Computed values

Si(110):H, reaction SnCl2(g) + H* → SnHCl2* (insertion in a surface bond) at a surface Si atom, in-plane supercell area of 1.25 nm² by r²SCAN+rVV10 -> change in the cell's outward dipole (at the transition state, from the surface before the step) -0.55 e Å, Hirshfeld charge of the reacting Si atom (at the transition state) 0.07 e, Hirshfeld charge of the reacting H atom (at the transition state) -0.11 e, Hirshfeld charge of the reacting Sn atom (at the transition state) 0.32 e, change in the cell's outward dipole (with the products adsorbed, from the surface before the step) -0.52 e Å
β-Si3N4(0001) with a mixed termination of 6.0 NH2 nm⁻² and 6.0 NH nm⁻², etch step (*N)2TiF2 + H2O(g) → (*N)TiF2(OH) + *NH (H2O breaking the Ti-N back bond; once the site has reacted with 1 HF; Ti in place of the reacting Si atom; the site also has a dative bond to *NH2), simulation cell of 1.50 nm² by r²SCAN+rVV10 -> change in the cell's outward dipole (with the products adsorbed, from the surface before the step) 0.04 e Å
amorphous SiO2 with 4.1 OH per nm², etch step (*O)SiF3 + FNO(g) → *ONO + SiF4(g) (FNO breaking the last Si-O back bond; once the site has reacted with 2 HF), at the Si that starts bonded to F at 1.56, F at 1.57, F at 1.57 and O at 1.60 Å, whose 1.60 Å bond breaks, 1.45 nm² cell by r²SCAN+rVV10 (remark: one patch of a glass that a learned potential made; one site of one small amorphous model; the surface is metastable, as it has a lower form) -> change in the cell's outward dipole (after the step, with any gaseous product gone, from the surface before the step) 0.03 e Å
Br-Ge(100) surface (2×1, 1 Br on each dimer atom), etch step (*Ge)2(*GeBr)GeBr + HBr(g) → (*Ge)2GeBr2 + *GeHBr (HBr breaking the Ge-Ge dimer bond), simulation cell of 1.28 nm² by r²SCAN+rVV10 -> change in the cell's outward dipole (at the transition state, from the surface before the step) 0.03 e Å, Hirshfeld charge of the reacting Br atom (at the transition state) -0.01 e, Hirshfeld charge of the reacting H atom (at the transition state) -0.01 e, change in the cell's outward dipole (with the products adsorbed, from the surface before the step) 0.00 e Å
Si0.5Ge0.5(100)-(2×1), with one H on each dimer atom, etch step (*GeH)(*Si)2SiF + HF(g) + H2O(g) → (*Si)2SiF2 + *GeH2 + H2O(g) (HF breaking the Si-Ge dimer bond, with H2O as the proton's relay), at the Si that starts bonded to F at 1.62, Si at 2.35, Si at 2.36 and Ge at 2.46 Å, whose 2.46 Å bond breaks, 1.22 nm² cell by r²SCAN+rVV10 (remark: one random arrangement of the alloy) -> change in the cell's outward dipole (after the step, with any gaseous product gone, from the surface before the step) -0.01 e Å